| crystal | symmetry | functional | remark | energy of mixing from Ta2NbVO10 and Sb2NbVO10 in the Pm structure [meV/atom] |
|---|---|---|---|---|
| TaSbNbVO10 | Pm | PBEsol | doubtful: the cell and its end members may not have kept one structure | 2.203 |